Calculated properties

compound & symmetry & system & functional & remark & result \\
\hline
CuSbTe & P213 & Br substituting for Te, 1 in 8 & r2SCAN+SOC & - & density of states within about 0.4 eV of the Fermi level 0.516 states/eV per atom \\
Mg$_{2}$Sc$_{6}$N & No. 225 & (111) face, film thickness 20.9 Å & PBEsol & - & work function 3.99 eV \\
Pd$_{2}$InF$_{8}$ & No. 12 & Cl at the F position (Cl$_{\mathrm{F}}$) (site 3 of 3), 1/24 substitution & PBEsol & - & substitution energy 1.54 eV \\
HfSnPtSe$_{6}$ & No. 146 & 2D form, N = 3 layers & r2SCAN+rVV10 & - & calculated smallest direct gap 1.342 eV \\
Sc2SbSe & R-3m & Mo substituting for Sc, 1 in 14 & PBEsol & - & density of states within about 0.4 eV of the Fermi level 0.450 states/eV per atom \\
ZrSnTe$_{3}$S & - & 2D form & r2SCAN & doubtful: the cell and its end members may not have kept one structure & energy of mixing from ZrSnTe4 and ZrSnS4 as such sheets -29.24 meV/atom \\
Nb$_{2}$Pd$_{9}$Sb & No. 123 & neutral C interstitial defect (C$_{\mathrm{i}}$), 24-atom supercell, referenced to the pure elements & r2SCAN & - & formation energy 1.58 eV \\
Hf$_{5}$In & No. 189 & (10$\bar{1}$0) face, film thickness 9.4 Å & r2SCAN+D3(BJ) & - & density of states within about 0.2 eV of the Fermi level 1.078 states/eV per atom \\
chalcopyrite CdGeP$_{2}$ & No. 122 & Sc at the Cd position (Sc$_{\mathrm{Cd}}$), 1/8 substitution & r2SCAN & - & substitution energy -0.84 eV \\
AgCuInGaSe$_{4}$ & No. 82 & Zn at the Cu position (Zn$_{\mathrm{Cu}}$), 1/4 substitution & HSE06 & - & calculated widest gap near the Fermi level 0.879 eV; calculated gap between filled and empty levels 0.000 eV \\
Zr$_{2}$PS$_{2}$ & No. 166 & - & rev-vdW-DF2 & - & density of states within about 0.4 eV of the Fermi level 0.347 states/eV per atom \\
AuCu$_{3}$Al$_{2}$ & No. 15 & - & r2SCAN & - & lattice constant a 5.286 Å; lattice constant b 5.286 Å; lattice constant c 11.82 Å \\
W$_{2}$MoCo$_{3}$ & No. 25 & (110) face, film thickness 6.4 Å & SOGGA & - & work function 4.90 eV \\
VRuRhZn & No. 216 & - & HSE06 & doubtful & calculated band gap 0.23 eV \\
MnAuO$_{3}$ & No. 11 & neutral O vacancy (V$_{\mathrm{O}}$) (next to 1 Au and 2 Mn), 30-atom supercell, referenced to the pure elements & r2SCAN & not the ground state & formation energy 2.70 eV \\
BaSiF$_{6}$ & No. 225 & (110) face, film thickness 6.0 Å & r2SCAN & - & surface energy 0.47 J/m2 \\
ZrGaSe & No. 129 & - & r2SCAN & - & formation energy -1.09 eV/atom \\
CoSn$_{4}$ & No. 142 & (001) face, film thickness 11.5 Å & PBEsol & - & surface energy 0.63 J/m2 \\
Ca$_{3}$NSb & No. 194 & Te at the Sb position (Te$_{\mathrm{Sb}}$), 1/6 substitution & LDA & doubtful: it includes the strain energy of another functional's geometry & substitution energy 0.12 eV \\
Ni$_{3}$PtAg$_{5}$ & No. 44 & - & HSE06 & - & net magnetic moment 0.33 μB/atom \\
HfNbCoSi$_{2}$ & No. 12 & Ga at the Si position (Ga$_{\mathrm{Si}}$) (next to 3 Co, 4 Hf, 1 Nb and 1 Si), 1/12 substitution & r2SCAN & - & lattice constant a 9.607 Å; lattice constant b 3.842 Å; lattice constant c 9.192 Å; mean distance from the doped site to its 9 nearest neighbours 2.593 Å; change in volume per atom 0.717 % \\
Y3Fe4Ga4 & I-42m & neutral Ga-on-Fe antisite, 33-atom cell & HSE06 & doubtful & net spin moment of the cell 30.16 μB \\
TaV$_{2}$Ru & No. 216 & neutral Ta vacancy (Vac$_{\mathrm{Ta}}$), calculated in a cell of 32 atoms & OFR2 & - & density of states within about 0.4 eV of the Fermi level 0.915 states/eV per atom \\
Zr3Cu5 & P4/mmm & - & BLYP & - & density of states within about 0.4 eV of the Fermi level 0.666 states/eV per atom \\
V$_{5}$Cu & No. 65 & (010) face, film thickness 18.0 Å & PBEsol & - & surface energy 3.14 J/m2 \\
L12 NbRu3 & Pm-3m & Zn substituting for Nb, 1 in 8 & HSEsol & - & density of states within about 0.4 eV of the Fermi level 0.792 states/eV per atom \\
CoGe$_{2}$ & No. 12 & (100) face, film thickness 7.2 Å & PET-OMat-S (machine-learned potential) & - & surface energy 1.02 J/m2 \\
Cu$_{5}$Al$_{4}$ & No. 139 & Pd at the Cu position (Pd$_{\mathrm{Cu}}$) (next to 4 Al and 8 Cu), 1/15 substitution & r2SCAN+rVV10 & - & density of states within about 0.4 eV of the Fermi level 0.234 states/eV per atom \\
ScPdP & No. 62 & neutral Pd antisite on the Sc site (Pd$_{\mathrm{Sc}}$), calculated in a cell of 24 atoms & r2SCAN & - & mean outward shift of the defect site's first shell of neighbours -0.004 Å; largest shift of a host atom 0.126 Å \\
ordered In$_{0.2}$Al$_{0.8}$P$_{0.2}$Sb$_{0.8}$ & No. 82 & (100) face, film thickness 19.2 Å & WC & - & ionization energy 4.85 eV \\
CuAsSe2 & Pna21 & (100) surface, 7.6 Å film & HSE06 & - & calculated smallest direct gap 1.204 eV \\
CrPt$_{6}$Sb & No. 123 & neutral Pt vacancy (V$_{\mathrm{Pt}}$) (next to 8 Pt and 4 Sb), 32-atom supercell, referenced to the pure elements & r2SCAN+rVV10 & - & formation energy 0.16 eV \\